monoclinic AlNbO₄(110) covered by half-Heusler TaRuSb(110) by r²SCAN+rVV10 -> work of separation 1.52 J/m², shortest distance across 1.96 Å, interface dipole -0.05 eV
ML WS₂ supported on NbSe₂ by r²SCAN+rVV10 -> unrelaxed work of separation 0.305 J/m², spacing 3.366 Å, work function of the contact 5.788 eV, change of vacuum level on adding the sheet -0.223 eV
crystalline VN on amorphous ZrO2 with 7 O/nm² between them by r²SCAN with HSE06 band edges (remark: a learned potential made the glass; doubtful) -> hole barrier 2.456 eV
Zn₀.₃₁₂₅Mg₀.₆₈₇₅S₀.₅₆₂₅Se₀.₁₈₇₅Te₀.₂₅/MgSe heterostructure, pseudomorphic on InP(110) by HSE06 with spin–orbit coupling -> electron barrier from the first layer into the second 0.216 eV, hole barrier from the first layer into the second 0.797 eV, calculated first layer's gap 2.520 eV, calculated second layer's gap 3.533 eV
interface between V₃Pt and Si(001) by r²SCAN with HSE06 band edges (remark: this method failed its lab check) -> electron barrier 0.61 eV, hole barrier 0.51 eV
Ba3Mo on amorphous HfO2 by DFT-r2SCAN (remark: a learned potential made the glass) -> work function of the parted electrode 2.337 eV
cubic ScPt₃(100)/tetragonal InGaSb₂(001) [zincblende (100)] interface by r²SCAN+rVV10 with HSE06 band edges (remark: this method failed a lab check: a barrier's change between two metals on one substrate) -> electron barrier 0.00 eV, hole barrier 0.12 eV
orthorhombic CuSbS₂(001) covered by cubic NiAl(110) by r²SCAN+rVV10 -> shortest distance across 2.22 Å, interface dipole 0.13 eV
4H SiC(112̄0) covered by rhombohedral Ga₂O₃(011̄2) by r²SCAN+rVV10 -> work of separation 3.80 J/m², shortest distance across 1.67 Å, interface dipole -0.74 eV
crystalline Hf₃MoN₄ gate electrode on amorphous ZrO₂, with 7 interfacial O atoms per nm² by r²SCAN with HSE06 band edges (remark: a learned potential made the glass; doubtful) -> hole barrier 3.198 eV
Pnma SrZnO2(001) on Pnma SrGd2O4(100) by r²SCAN+rVV10 -> work of separation 1.31 J/m², shortest distance across 2.26 Å, interface dipole 1.65 eV
hexagonal GaN(0001)A covered by hexagonal Pd₂Si(0001) by r²SCAN+rVV10 (remark: this method failed a lab check: work of separation) -> work of separation 3.20 J/m²
GaN–amorphous Ba₀.₈Nb₀.₂O₁.₃ interface by dielectric-dependent PBE0 (remark: a learned potential made the glass) -> calculated insulator gap 4.606 eV
monolayer antimonene stacked on monolayer BiOBr by r²SCAN+rVV10 with HSE06 band edges (remark: unreliable, as it has next to no gap) -> electron barrier from the lower sheet into the upper 1.409 eV
interface between CoSi₂ and Si(001), with Ga segregated at the interface by DFT-r2SCAN -> interface energy 1.23 J/m²
F-43m ZnTe(110) on F-43m GaSb(110) by r²SCAN+rVV10 (remark: this method missed its lab check) -> conduction offset (film less substrate) 0.64 eV [experiment: the interface of GaSb with ZnTe: conduction band offset = 1.25 eV (ZnTe's edge is the higher, (110) face, crystalline ZnTe on GaSb(110), photoemission)]